Simulation summary

Formula, Symmetry, System, Functional, Remark, Formation energy [eV]
Co2Ni2InSb, P-6m2, "neutral Ni vacancy (next to 6 Co, 3 In and 2 Sb), 36-atom cell, from the pure elements", r2SCAN, not the ground state; doubtful, -0.37
WPt2Cu, P4/mmm, "neutral O interstitial, 32-atom cell, from the pure elements", N12, doubtful: it includes the strain energy of another functional's geometry, 1.39
Mn3Ge, I4/mmm, "neutral Mn monovacancy (site 2 of 2), 32-atom cell, Mn-rich", PBEsol, -, 1.51
Ca2Pd4Ge3Si, P-4m2, "neutral Ge-on-Ca antisite, 30-atom cell, from the pure elements", PBEsol, -, 3.07
KMgCuS2, P2/c, "neutral Cu monovacancy, 40-atom cell, from the pure elements", LDA, doubtful: it includes the strain energy of another functional's geometry, 1.16
Pt4SSe5Te2, Pm, "neutral Te monovacancy (site 2 of 2), 24-atom cell, from the pure elements", r²SCAN+D3(BJ), -, 2.11
Hf2WIrO8, Cmm2, "neutral W-on-Hf antisite (site 1 of 2), 24-atom cell, from the pure elements", optPBE-vdW, doubtful: it includes the strain energy of another functional's geometry, 5.64
La2YLuO6, P21/c, "neutral La-on-Y antisite, 40-atom cell, from the pure elements", r²SCAN+D3(BJ)-ATM, -, 1.33
SnPtS2Se2, -, "neutral Sn monovacancy in a sheet, 36-atom cell, from the pure elements", HSE06, -, 3.66
HfRh2Zn, P4/mmm, "neutral Zn vacancy, 32-atom cell, from the pure elements", PBEsol, -, 2.40
Pd9Al2Bi, P4/mmm, "neutral Pd monovacancy (site 1 of 4), 48-atom cell, from the pure elements", PET-OMat-S (machine-learned potential), -, 0.68
W3Mo3Al2, R32, "neutral W monovacancy, 32-atom cell, from the pure elements", HSE06, doubtful: it includes the strain energy of another functional's geometry, 3.88
Hf4VS9Te, P3m1, "neutral S vacancy (site 2 of 9), 45-atom cell, from the pure elements", HSE06+D3(BJ), doubtful: it includes the strain energy of another functional's geometry, 4.76
CuAsO4, I-4, "neutral Cu-on-As antisite, 24-atom cell, from the pure elements", HSE06, -, 7.02
Sc2InS4, I41/amd, "neutral In monovacancy, 28-atom cell, from the pure elements", HSE06, doubtful: it includes the strain energy of another functional's geometry, -1.18
MgPt3, Cmmm, "neutral Mg-on-Pt antisite (next to 2 Mg and 10 Pt), 32-atom cell, Pt-rich", MACE-MPA-0 (machine-learned potential), -, 0.98
Y2MnPt3Al4, P-4m2, "neutral Al monovacancy (site 2 of 3), 30-atom cell, from the pure elements", PBEsol, doubtful: it relaxed to a cell whose proportions differ from the given one's by over 8%, 2.34
InGa6P7, R3m, "neutral In-on-P antisite (site 4 of 7), 42-atom cell, from the pure elements", PBEsol, doubtful, 3.03
Hf4Ru7Si6, Im-3m, "neutral Ru monovacancy (6-fold site), 34-atom cell, from the pure elements", vdW-DF2, -, 3.64
Ba2Ag3InAl4, P-4m2, "neutral Ba monovacancy, 30-atom cell, from the pure elements", PET-OMat-S (machine-learned potential), -, 2.78
AuAlS2, R-3m, "neutral S monovacancy, 64-atom cell, from the pure elements", r2SCAN, -, 2.25
Ca3AuIn3Ge2, P31m, "neutral Au-on-In antisite, 27-atom cell, from the pure elements", HSE06, doubtful: it includes the strain energy of another functional's geometry, -0.15
La4PdAg3, Pmm2, "neutral native La interstitial, 32-atom cell, from the pure elements", PBEsol, -, 1.40
NaAgC2, P4/mmm, "neutral native Ag interstitial, 32-atom cell, from the pure elements", HSE06, doubtful: it includes the strain energy of another functional's geometry, 1.61